Compound  Space group  Case  Method  Remark  Result  measured
Pt  -  -  optB88-vdW  -  density of states at the Fermi energy 2.117 states/eV per atom; ⟨vF⟩ 3.793 10⁵ m/s; VRH shear modulus G 52.39 GPa; polycrystalline Young's modulus (Hill) 146.8 GPa; elastic constant C11 301.6 GPa; elastic constant C12 220.3 GPa  shear modulus 64.1 GPa, Young's modulus 166 GPa (fcc), C11 346.7 GPa (single crystal, 300 K), C12 250.7 GPa (single crystal, 300 K)
RhAl  P-6m2  -  AM05  -  density of states at the Fermi energy 0.719 states/eV per atom; ⟨vF⟩ 5.011 10⁵ m/s  -
ZrNbBa2O6  #123  under biaxial strain of -1.5% in the (100) plane  GGA-PBEsol  -  density of states at the Fermi energy 0.205 states/eV per atom; mean in-plane normal stress in the tension-positive convention -5.984 GPa  -
PtIrMn6  #187  under biaxial strain of +0.5% in the (0001) plane  GGA-PBE  -  density of states at the Fermi energy 0.787 states/eV per atom; total energy per atom referenced to zero strain 1.046 meV per atom; mean in-plane normal stress in the tension-positive convention 2.744 GPa  -
FeIr3Sn4  R3  -  GGA-PBEsol  not the ground state  density of states at the Fermi energy 0.618 states/eV per atom; degree of spin polarisation around EF -68.49 %; largest on-site spin moment 1.667 μB  -
NbWS2Te2  #156  uniaxial ε_[11-20] = -3%, ε⊥ = 0  rVV10  -  density of states at the Fermi energy 0.883 states/eV per atom; total energy per atom referenced to zero strain 9.435 meV per atom; σ_uniaxial (tensile > 0) -4.374 GPa  -
Ni2CoMn3P3  #38  -  GGA-PBEsol  -  density of states at the Fermi energy 0.495 states/eV per atom; degree of spin polarisation around EF -61.07 %; largest on-site spin moment 2.606 μB  -
CuLaO2  #156  -  LDA (VWN)  -  density of states at the Fermi energy 0.181 states/eV per atom; ⟨vF⟩ 1.666 10⁵ m/s  -
AsNbSe4  #65  -  GGA-PBEsol  -  density of states at the Fermi energy 0.268 states/eV per atom  -
cubic Laves phase Co2Ti  -  +3% uniaxial deformation along [001]  optB88-vdW  -  density of states at the Fermi energy 1.467 states/eV per atom  -
VZrSr2O6  #123  biaxially strained by +4.5% in the (001) plane, cell otherwise fixed  WC  -  density of states at the Fermi energy 0.288 states/eV per atom; degree of spin polarisation around EF 100 %; largest on-site spin moment 0.995 μB  -
NiPtSi  #194  -  GGA-PBE  -  density of states at the Fermi energy 0.658 states/eV per atom  -